DFT results

crystal & space group & method & lightness (L*) & a* (CIELAB colour) & b* coordinate in CIELAB colour space & CIELAB chroma \\
\hline
HfPdRh$_{2}$ & P4/mmm, no. 123 & r2SCAN meta-GGA & 73 & 1 & -12 & 12 \\
LaYbZn2 & Fm-3m & r2SCAN meta-GGA & 80 & 2 & -9 & 9 \\
GaLaNiPRh & P4/nmm, no. 129 & r2SCAN meta-GGA & 74 & 2 & 5 & 6 \\
CuPt$_{3}$Si$_{4}$Zr$_{2}$ & P$\bar{4}$m2, no. 115 & r2SCAN meta-GGA & 75 & 0.00 & 1 & 1 \\